DFT results

Within r2SCAN+rVV10, a sheet of Tl2O (dithallium oxide) (R-3m) (4L) (remark: doubtful) is found to have a hole mass (harmonic mean over directions) of 2.986 m_e.

Within DFT-PBE, In2AlBO6 (R32) (remark: doubtful) is found to have a hole mass (harmonic mean over directions) of 2.793 m_e.

MgZnSnO4 (Imma) was studied in DFT-PBEsol (remark: doubtful), where its hole mass (harmonic mean over directions) equals 2.165 m_e.

Within DFT-PBE, Sr2ZrSnO6 (P4/mbm) (remark: doubtful) is found to have a hole mass (harmonic mean over directions) of 2.337 m_e.

Within DFT (r2SCAN), ScInAl2O6 (R3) is found to have a hole mass (harmonic mean over directions) of 1.991 m_e.

SrPbHfTiO6 (Pmmm) was studied in WC, where its hole mass (harmonic mean over directions) equals 0.489 m_e.

A sheet of AlIn2GaSe4 was studied in DFT-PBE, where its hole mass (harmonic mean over directions) equals 3.121 m_e and its energy of mixing from In3GaSe4 and Al3GaSe4 as such sheets equals -5.373 meV/atom.

Within DFT-PBEsol, NaKHCl (I-4m2) is found to have a hole mass (harmonic mean over directions) of 4.570 m_e and a highest zone-centre vibration of the computed cell of 865.3 cm⁻¹.

Within DFT-PBE, ScZr2TaO8 (I-4) is found to have a hole mass (harmonic mean over directions) of 1.786 m_e.

Within DFT (r2SCAN), Al3PAs2 (I-4m2) is found to have a hole mass (harmonic mean over directions) of 0.298 m_e.

Within DFT (LDA), MoTe4Br (P-1) (remark: doubtful) is found to have a hole mass (harmonic mean over directions) of 0.526 m_e.

Within DFT (LDA), ordered Sc0.6Al0.4N (Immm) is found to have a hole mass (harmonic mean over directions) of 0.396 m_e.